## Br1 Cl1 Cs2 O6 [No. 8]
PBEsol results
E_form: -0.8 eV/atom

## Ba3 Bi1 Na3 P2 [No. 174]
r2SCAN results
bulk modulus K: 32 GPa

## Br1 I1 Ni1 [No. 160], neutral V_Ni, supercell of 24 atoms
LDA results
remark: doubtful: the moment doesn't fit the electron count, so bands are partly filled on this k-mesh
M_tot per cell: 3.333 μB
max. atomic spin moment ms: 1.168 μB

## As1 Cd1 P1 [No. 24]
r2SCAN results
mean nearest-neighbour (NN) distance of phosphorus for a coordination number of 4: 2.475 Å